DFT results

hexagonal V2AlC (P6_3/mmc), V_Al–B complex, B next to 6 V and 6 Al, including the vacancy's formation, B taken from α-rhombohedral B, removed Al referred to the pure element by RPBE on rescaled r2SCAN geometries (remark: not checked against measurements) => solution energy (without zero-point energy) 2.14 eV
gallium zinc oxide (amorphous, 2 Ga per 1 Zn), O atom (bonded to 3 Ga and 1 Zn at 1.84 to 2.50 Å), defect-free, quenched sample 5 by HSE06 on r2SCAN geometries (remark: such values missed their lab check; a learned potential made the glass) => quadrupole coupling C_Q of ¹⁷O 5.06 MHz
calcium- and hafnium-codoped wurtzite AlN, with 8.33% and 8.33% of cation sites occupied, respectively, (0001) film at +2% biaxial strain, one quasi-random Al40Ca4Hf4N48 cell, lowest unconstrained path found for polarization reversal in 48 formula units by DFT (LDA) (remark: not checked against measurements) => switching barrier 62.4 meV per formula unit
monoclinic HfO2 (P21/c), vacancy of O next to a vacancy of O, on the O site with 3 Hf neighbours at a mean 2.08 Å and the O site with 3 Hf neighbours at a mean 2.08 Å, net spin 1 μB at charge +3 and 0 μB at charge +2 by DD-r2SCAN (remark: the pair isn't bound at some charges) => mass-weighted displacement ΔQ between the charge states (+3/+2) 3.51 amu^½ Å, largest displacement of an atom between the charge states (+3/+2) 0.22 Å
bare MgO(100) slab, recoil ejection of Mg from the surface, kick 50° from the outward normal at a random open azimuth to the Mg atom, which has 5 Mg-O bonds to the surface and lies 0.04 Å below the highest atom, 1.41 nm² cell at 0 K by r2SCAN+rVV10 on r2SCAN geometries (remark: not checked against measurements) => frozen-atom removal energy (to take neutral Mg far away with every atom frozen) 11.31 eV
indium gallium oxide (amorphous, 3 In per 1 Ga), O atom (bonded to 2 In and 2 Ga; 3.46 Å from the defect) at interstitial H (charge -1; as a hydroxyl; nearest metals Ga at 2.7 Å, Ga at 2.7 Å, In at 2.8 Å, In at 2.8 Å and Ga at 3.2 Å) by LAK on r2SCAN geometries (remark: such values missed their lab check; a learned potential made the glass; metals trap two of the electrons, and in HSE06 such forms are almost never as stable as charge +1; includes a lasting rearrangement of the glass) => quadrupole coupling C_Q of ¹⁷O -2.92 MHz
transition state of the gas-phase ligand exchange Pt(CH3)3Cp + AlCl3 → Pt(CH3)2CpCl + Al(CH3)Cl2, singlet path by ωB97X-D3(BJ) => Pt-C distance (breaking bond) 2.86 Å, Pt-C Mayer bond order (breaking bond) 0.22, Al-Cl distance (breaking bond) 2.18 Å, Al-Cl Mayer bond order (breaking bond) 0.88, Pt-Cl distance (forming bond) 2.98 Å, Pt-Cl Mayer bond order (forming bond) 0.21
clean (100) surface of copper, Si atom (in H8NSi3; bonded to 3 H and N, and to Cu of the surface) of reacted trisilylamine (split into H8NSi3 (on Cu) and H (on Cu)), coverage 0.99 per nm² by r2SCAN ΔSCF on r2SCAN+rVV10 geometries (remark: its lab check passed, but had no case like this; other products may be lower) => core-level Si 2p3/2 binding energy (from the Fermi level, calibrated to one measured line) 101.11 eV
bilayer of a-ZrO2 on top of a-Al2O3, O atom (bonded to 1 H at 0.97 Å and 3 Zr at 2.17 to 2.66 Å; bonded to the added H; 2.0 Å into the amorphous ZrO2 from the interface) at interstitial H (charge +1; 2.4 Å into the amorphous ZrO2 from the interface) in a stack by r2SCAN ΔSCF on HSE06 geometries (remark: atoms' shifts narrowly missed their lab check; one small model of the interface) => core-level O 1s binding-energy shift (relative to the same atom without the defect) 2.00 eV
alpha-AlF3, Au_i, with the pure elements as reservoirs by rev-vdW-DF2 with HSE06 band edges (remark: a lower state may be missing; not checked against measurements) => formation energy with Fermi level in mid gap 5.11 eV, most stable charge with Fermi level in mid gap 1 e
(0001) face of 4H-SiC with one hydrogen atom bonded to every surface silicon atom, etch step (*C)SiF3 + HF(g) → *CH + SiF4(g) (HF breaking the last Si-C back bond; once the site has reacted with 2 HF), 0.98 nm² cell by r2SCAN+rVV10 (remark: on the hexagonally stacked one of this polytype's two terraces; other bonds change too; the saddle covers only a later part of the step; charges from the smooth valence density) => Bader charge of the reacting C atom at the transition state -2.49 e, Bader charge of the reacting Si atom at the transition state 3.18 e, Bader charge of the reacting F atom at the transition state -0.76 e, Bader charge of the reacting H atom at the transition state 0.45 e
aluminum cluster (n = 3) on a monolayer MoTe2 support, lowest heaped or upright form by r2SCAN+rVV10 (remark: the program warned about an electronic state; the heaped form may be barely stable, or a saddle) => shortest Al-Al distance within the cluster 2.54 Å, shortest distance to a surface Te atom 2.75 Å, net Bader charge on the cluster 0.74 e, net Hirshfeld spin moment on the cluster 0.5 μB, adhesion energy against the free cluster frozen in this shape (positive if bound) 1.12 eV